crystal	symmetry	theory	remark	enthalpy of formation [eV/atom]	expt.
lithium aluminum telluride (LiAlTe<sub>2</sub>)	P-3m1, #164	DFT (PBEsol)	-	-0.63	-
Hg<sub>3</sub>S<sub>2</sub>Se	Cmc2<sub>1</sub>, #36	OFR2	doubtful: it includes the strain energy of another functional's geometry	-0.21	-
Mg2Ga	P4/nmm	hybrid DFT (HSE06)	doubtful: it includes the strain energy of another functional's geometry	-0.09	Mg2Ga (P-62c): formation enthalpy = -27.2 kJ/mol (derived from measured fusion and liquid mixing enthalpies, fusion and mixing calorimetry)
PbSr<sub>2</sub>	Fm-3m, #225	DFT (PBEsol)	-	-0.52	-
SSeSr	Cmcm, #63	rev-vdW-DF2	-	-1.42	-
Ge<sub>2</sub>Mo<sub>3</sub>Zr	I4mm, #107	DFT (LDA)	doubtful: it includes the strain energy of another functional's geometry	-0.23	-
TaTi3C2N2	I4/mmm	DFT (r2SCAN)	-	-1.43	-
Cd2Zn3S3Te2	R3m	PET-MAD-S 1.6 (machine-learned potential)	-	-0.71	-